DFT results

Compound	Symmetry	Functional	Calculated bandgap [eV]
monoclinic Ga2Ba3Sb4	C2/c	HSE06 hybrid DFT	0.79